## perovskite cell of 8 SrHfO₃ units with 2 of its hafnium atoms replaced by tin, single SQS, zero stress, space group P21/m
r2SCAN+rVV10 results
remark: not checked against measurements
O-projected weight of the valence band edge: 0.95
O weight at the conduction band minimum (CBM): 0.37
Sn weight at the conduction band minimum (CBM): 0.32
Hf weight at the conduction band minimum (CBM): 0.27
Sr weight at the conduction band minimum (CBM): 0.05